Computed values

r²SCAN+rVV10 run on non-crystalline SiMgAlOx (Si:Mg:Al = 56:38:6) (remark: a learned potential made the glass) finished: Born effective charge averaged over Al atoms = 2.72 e, Born effective charge averaged over Mg atoms = 2.06 e, Born effective charge averaged over O atoms = -1.69 e, Born effective charge averaged over Si atoms = 3.11 e
r²SCAN+rVV10 run on non-crystalline Hf-Lu-Si-O-N (cation ratio Hf:Lu:Si = 55:40:5, N/(N+O) = 0.5) (remark: a learned potential made the glass; this method failed its lab check; its conductivities tend to be low) finished: AF thermal conductivity at 100 K = 0.390 W/m-K, AF thermal conductivity at 150 K = 0.509 W/m-K, AF thermal conductivity at 200 K = 0.601 W/m-K, AF thermal conductivity at 250 K = 0.669 W/m-K, AF thermal conductivity at 400 K = 0.780 W/m-K, AF thermal conductivity at 500 K = 0.815 W/m-K
r²SCAN+rVV10 run on non-crystalline ZnInSnMgOx (Zn:In:Sn:Mg = 36:24:22:18) (remark: a learned potential made the glass; this method failed its lab check; its conductivities tend to be low) finished: thermal conductivity (Allen-Feldman, 300 K) = 0.784 W/m-K, thermal diffusivity (300 K) = 0.305 mm²/s
r2SCAN meta-GGA run on amorphous Hf47Zr27Mg16La10 oxide (remark: a learned potential made the glass) finished: ε(0) = 19.856